Computed values

Formula	Symmetry	Functional	Result
CdSSeSr	R3m, no. 160	GGA-PBEsol	formation energy -1.3 eV per atom
AlNiRu2	P4/mmm, no. 123	GGA-PBEsol	density of states within about 0.2 eV of the Fermi level 0.911 states/eV per atom; mean Fermi velocity 3.534 10⁵ m/s; shear modulus (Hill average) 121.1 GPa; Young's modulus (Hill average) 312.7 GPa; elastic constant C11 458.1 GPa; elastic constant C12 84.03 GPa